{"compound": "a-SiO2 surface, OH coverage 4.1 nm⁻²", "system": "reaction O-H* + O-SiH2I* → (O)2SiH2* + HI (later ligand exchange; following O-H* + SiH2I2 → O-SiH2I* + HI; the grafted Si is bonded to one O of the surface), A = 1.45 nm² per surface cell", "method": "rev-vdW-DF2//r2SCAN+rVV10", "remark": "r2SCAN+rVV10 missed its lab check on barriers; one patch of a glass that a learned potential made", "activation barrier [eV]": 0.69, "backward barrier from the adsorbed products [eV]": 0.80}
{"compound": "otherwise H-covered Si(110)", "system": "reaction Si2H6(g) → Si2H5* + H* (dissociative adsorption) at two top atoms that surface each other across a trough (bare Si and bare Si), 1.25 nm² cell", "method": "HSE06-D3(BJ)//r2SCAN+rVV10", "remark": "r2SCAN+rVV10 missed its lab check on barriers; a barrierless path may exist", "activation barrier from the adsorbed state [eV]": 0.10, "relative energy of the transition state (zero = separated reactants) [eV]": -0.32, "reverse activation energy [eV]": 2.35, "overall activation energy, largest rise from any state to a later one [eV]": 0.10}